{"formula": "p(2×2)-O/Ir(111) (0.25 ML, fcc hollow)", "case": "surface Ir atom (bonded to 9 Ir, and to N of the adsorbate; 1.2 Å below the adsorbate-free surface's top heavy atom) beside intact adsorbed N2O, adsorbed at an areal density of 0.98/nm²", "xc": "PBEsol ΔSCF on r2SCAN+rVV10 geometries", "remark": "at best metastable, as a reacted form is lower", "core-level Ir 4f7/2 binding energy (from the Fermi level, calibrated to one measured line) [eV]": 60.66, "core-level Ir 4f7/2 binding-energy shift (relative to the substrate's own line) [eV]": -0.15}